Sr4SbPBr2 (P2/m)
functional: r²SCAN+rVV10
minimum strontium–phosphorus bond distance d$_{min}$: 3.02 Å
minimum strontium–antimony bond distance d$_{min}$: 3.17 Å
minimum strontium–bromine bond distance d$_{min}$: 3.31 Å

tetragonal Sr$_{2}$Ni$_{3}$PdGe$_{4}$ (#115)
functional: r2SCAN meta-GGA
minimum nickel–germanium bond distance d$_{min}$: 2.43 Å
minimum palladium–germanium bond distance d$_{min}$: 2.48 Å
minimum strontium–germanium bond distance d$_{min}$: 3.23 Å

tetragonal Li$_{2}$CoOF$_{3}$ (#76)
functional: r²SCAN+U
minimum cobalt–oxygen bond distance d$_{min}$: 1.77 Å
minimum lithium–fluorine bond distance d$_{min}$: 1.88 Å

V5Mo2 (C2/m)
functional: r2SCAN meta-GGA
minimum vanadium–molybdenum bond distance d$_{min}$: 2.55 Å
d$_{NN}$(V–V): 2.56 Å

Mg5VO6 (C2/m)
functional: r²SCAN+U
minimum magnesium–oxygen bond distance d$_{min}$: 2.07 Å
minimum vanadium–oxygen bond distance d$_{min}$: 2.15 Å

monoclinic MgTiF$_{5}$ (#15)
functional: r²SCAN+U
minimum titanium–fluorine bond distance d$_{min}$: 1.90 Å
minimum magnesium–fluorine bond distance d$_{min}$: 1.94 Å

TlPbTeI (R3m)
functional: r²SCAN+rVV10
minimum lead–tellurium bond distance d$_{min}$: 3.13 Å
minimum thallium–tellurium bond distance d$_{min}$: 3.39 Å
minimum lead–iodine bond distance d$_{min}$: 3.43 Å

tetragonal Ca$_{2}$YIn (#99)
functional: r2SCAN meta-GGA
minimum yttrium–indium bond distance d$_{min}$: 3.23 Å
minimum calcium–indium bond distance d$_{min}$: 3.33 Å
d$_{NN}$(Ca–Ca): 3.73 Å

orthorhombic ordered InI$_{0.25}$Cl$_{0.75}$ (#65)
functional: r²SCAN+rVV10
minimum indium–chlorine bond distance d$_{min}$: 3.10 Å
minimum indium–iodine bond distance d$_{min}$: 3.37 Å

RbK2NpBr6 (P21/c)
functional: r²SCAN+U
minimum neptunium–bromine bond distance d$_{min}$: 2.89 Å
minimum potassium–bromine bond distance d$_{min}$: 3.30 Å
minimum rubidium–bromine bond distance d$_{min}$: 3.31 Å

orthorhombic CsCuCmS$_{3}$ (#63)
functional: r²SCAN+rVV10
minimum copper–sulfur bond distance d$_{min}$: 2.29 Å
nearest-neighbour distance d(Cm–S): 2.72 Å
minimum cesium–sulfur bond distance d$_{min}$: 3.51 Å

monoclinic Hf$_{2}$TiFe$_{2}$Pd$_{2}$As$_{4}$ (#6)
functional: r2SCAN meta-GGA
minimum iron–arsenic bond distance d$_{min}$: 2.44 Å
minimum palladium–arsenic bond distance d$_{min}$: 2.49 Å
minimum titanium–arsenic bond distance d$_{min}$: 2.50 Å
minimum hafnium–arsenic bond distance d$_{min}$: 2.71 Å
minimum hafnium–iron bond distance d$_{min}$: 2.71 Å

rhombohedral Ba$_{6}$NiRh (#148)
functional: r2SCAN meta-GGA
minimum barium–rhodium bond distance d$_{min}$: 3.09 Å
minimum barium–nickel bond distance d$_{min}$: 3.14 Å

Cu2SiO3 (Cmc21)
functional: r2SCAN meta-GGA
minimum silicon–oxygen bond distance d$_{min}$: 1.62 Å
minimum copper–oxygen bond distance d$_{min}$: 1.87 Å

cubic Ti$_{3}$AuO (#221)
functional: r2SCAN meta-GGA
minimum titanium–oxygen bond distance d$_{min}$: 2.06 Å
minimum titanium–gold bond distance d$_{min}$: 2.91 Å

tetragonal Sr$_{5}$Cu$_{2}$Ga (#140)
functional: r2SCAN meta-GGA
d$_{NN}$(Cu–Cu): 2.42 Å
minimum strontium–copper bond distance d$_{min}$: 3.27 Å
minimum strontium–gallium bond distance d$_{min}$: 3.48 Å

monoclinic Sr$_{3}$Rh$_{2}$PaO$_{9}$ (#12)
functional: r2SCAN meta-GGA
minimum rhodium–oxygen bond distance d$_{min}$: 1.97 Å
minimum protactinium–oxygen bond distance d$_{min}$: 2.13 Å
minimum strontium–oxygen bond distance d$_{min}$: 2.56 Å

rhombohedral La$_{6}$CoRh$_{2}$Pd (#146)
functional: r2SCAN meta-GGA
minimum lanthanum–cobalt bond distance d$_{min}$: 2.76 Å
minimum lanthanum–rhodium bond distance d$_{min}$: 2.87 Å
minimum lanthanum–palladium bond distance d$_{min}$: 2.98 Å

monoclinic Cs$_{7}$Cu$_{6}$F$_{19}$ (#14)
functional: r2SCAN meta-GGA
minimum copper–fluorine bond distance d$_{min}$: 1.87 Å
minimum cesium–fluorine bond distance d$_{min}$: 2.96 Å

monoclinic NiInSn$_{3}$ (#12)
functional: r2SCAN meta-GGA
minimum nickel–tin bond distance d$_{min}$: 2.59 Å
minimum nickel–indium bond distance d$_{min}$: 2.63 Å

Mg3HfZr3 (P63/m)
functional: r2SCAN meta-GGA
minimum hafnium–zirconium bond distance d$_{min}$: 3.10 Å
minimum magnesium–zirconium bond distance d$_{min}$: 3.10 Å

tetragonal TaPd$_{12}$Au$_{3}$ (#123)
functional: r2SCAN meta-GGA
d$_{NN}$(Pd–Pd): 2.73 Å
minimum tantalum–palladium bond distance d$_{min}$: 2.73 Å
minimum palladium–gold bond distance d$_{min}$: 2.80 Å

orthorhombic YZr$_{2}$Fe (#71)
functional: r2SCAN meta-GGA
minimum zirconium–iron bond distance d$_{min}$: 2.66 Å
minimum yttrium–iron bond distance d$_{min}$: 3.05 Å

monoclinic Si$_{2}$O$_{3}$(OH)$_{2}$ (#5)
functional: r²SCAN+rVV10
minimum hydrogen–oxygen bond distance d$_{min}$: 0.99 Å
minimum silicon–oxygen bond distance d$_{min}$: 1.61 Å